Simulation summary

compound & case & functional & remark & result \\
\hline
slab model of the orthorhombic Pbcn ZrO$_2$ (011) surface (free-standing, 8 cation layers) & top and bottom surfaces each with 2 H$_2$O added per 38 Å², Miller indices of the 5.0 × 5.6 × 5.2 Å cell & r2SCAN+rVV10 & not checked against measurements; the Pbcn crystal isn't quite a minimum; it may have no barrier to the lower form; only metastable & formation energy relative to monoclinic P21/c bulk and gas-phase H$_2$O at 0 K 265.5 meV per cation; ΔE above the lowest-energy configuration found for the same film 123 meV per cation \\
amorphous Al$_2$O$_3$ with 7.2×10¹⁴ OH/cm² & reaction C2H5O* + H2 → EtOH + H* at a full inhibitor layer of ethanol (bound by EtOH + OH* → C2H5O* + H2O; 5.4 per nm²), at a gas pressure of 10 Pa, in a 1.11 nm² simulation cell & transition-state theory on HSE06-D3(BJ)//r2SCAN+rVV10 & r2SCAN+rVV10 missed its lab check on layers' densities and losses; one patch of a glass that a learned potential made; the loss may only thin the layer; the reference surface relaxed to a lower form; the slab has a lower form & lg(r$_{net}$ / s⁻¹) per site, competing pathways excluded, T = 150 °C -15.8; lg(r$_{net}$ / s⁻¹) per site, competing pathways excluded, T = 250 °C -11.9; lg(r$_{net}$ / s⁻¹) per site, competing pathways excluded, T = 350 °C -9.5; lg(r$_{net}$ / s⁻¹) per site, competing pathways excluded, T = 450 °C -7.9 \\
wurtzite-type Al$_{0.75}$Sc$_{0.25}$N with magnesium substituted on 4.17% and silicon on 4.17% of the cation sites & zero pressure, one Al$_{32}$Sc$_{12}$Si$_2$Mg$_2$N$_{48}$ SQS, single-domain state & r²SCAN & not checked against measurements & elastic stiffness constant C$_{11}$ 325 GPa; elastic stiffness constant C$_{12}$ 144 GPa; elastic stiffness constant C$_{13}$ 125 GPa; elastic stiffness constant C$_{33}$ 246 GPa; elastic stiffness constant C$_{44}$ 104 GPa \\
the reaction CH2NCH2* → CH2NCH* + H* on Ni-terminated δ-Ni2Si(100) (axes b < a < c) & - & RPBE//rev-vdW-DF2 & - & activation barrier relative to the adsorbed reactant 0.93 eV \\
isolated neutral V–Hg diatomic system & lowest electronic state identified & scalar-relativistic r2SCAN & - & energy of the next electron configuration found above the lowest at 1.4 Å separation 0.81 eV; energy of the next electron configuration found above the lowest at 1.8 Å separation 0.73 eV; energy of the next electron configuration found above the lowest at 2 Å separation 0.26 eV; energy of the next electron configuration found above the lowest at 2.2 Å separation 0.03 eV; energy of the next electron configuration found above the lowest at 2.4 Å separation 0.05 eV; energy of the next electron configuration found above the lowest at 2.6 Å separation 0.07 eV \\
the aqueous equilibrium [Zr(OH)4(H2O)2] + C2H5NO2 ⇌ [Zr(C2H4NO2)(OH)3(H2O)] + 2 H2O & ligand, in any protonation state: acetohydroxamate & DLPNO-CCSD(T)/CBS//B3LYP-D4 plus ωB97M-V/SMD solvation with no outer waters & not checked against measurements, and ωB97M-V/SMD's mean absolute error on binding constants is 8.1 log units & logarithmic equilibrium constant log K at 25 °C 10.4 \\
amorphous In-Ga-Zn oxide (In:Ga:Zn = 2:1:3) & H atom (of a hydroxyl; nearest O at 0.980 and 2.00 Å; its O has In at 2.11 Å (which has 5 O), In at 2.25 Å (6 O)) at interstitial H (charge -1; as a hydroxyl; nearest metals In at 2.5 Å, Zn at 2.7 Å, In at 2.8 Å, In at 2.8 Å and In at 3.1 Å) & HSE06 on r2SCAN geometries & such values missed their lab check, which had only other elements; a learned potential made the glass; it may ionize in a larger cell; metals trap two of the electrons, and in HSE06 such forms are almost never as stable as charge +1; includes a lasting rearrangement of the glass & C_Q (e²qQ/h) of ²H 0.256 MHz; η (EFG) 0.02 \\
CH$_2$NC* → CH$_2$* + CN* on Cu(111) & - & RPBE//rev-vdW-DF2 & not checked against measurements & reaction energy for separately adsorbed reactants and products 0.50 eV \\